First-principles data

Compound; Symmetry; Case; Theory; Remark; Result
Ge7Si; P3m1, no. 156; -; GGA-PBEsol; -; bulk elastic modulus 71 GPa
strontium hafnium titanium oxide (Sr2HfTiO6); I4/m, no. 87; +1% uniaxial strain along [110]; GGA-PBE; -; "strain energy per atom 0.904 meV/atom; uniaxial stress (tension positive) 2.403 GPa"
CrGa4; Immm; -; MACE-MPA-0 (machine-learned potential); not the ground state; lowest zone-centre optic mode frequency (negative when imaginary) -38.42 1/cm
Mg2GeSiN4; Pc; -0.8% uniaxial strain along [100]; GGA-PBEsol; -; computed energy gap 3.36 eV